Calculations on a Ga atom (with a share of the trapped electrons; neighbours O at 1.83, 1.83 and 1.91 Å; nearest metal Zn at 2.57 Å; 1.46 Å from the defect) at an O vacancy (charge 0; the missing O was bonded to 2 In, 1 Ga and 1 Zn; nearest metals Ga at 1.5 Å, Zn at 1.8 Å, In at 2.0 Å, In at 2.5 Å and Zn at 3.3 Å) in a-InGaZnO4 obtained at a quenching rate of 3 K ps⁻¹ with r²SCAN ΔSCF (remark: not checked against measurements; a learned potential made the glass) yield a ΔEB(Ga 2p) with respect to the pristine-film Ga average of -0.34 eV.